Simulation summary

Compound	Space group	System	Method	Minimum Ga–N distance at maximum stress among atoms that are neighbors in the unstrained crystal [Å]	Length of the longest original Ga–N bond at the stress maximum [Å]
gallium mononitride	P63mc, no. 186	B4 structure, tensile axis ∥ [2-1-13], uniaxial stress state	r²SCAN	1.93	2.20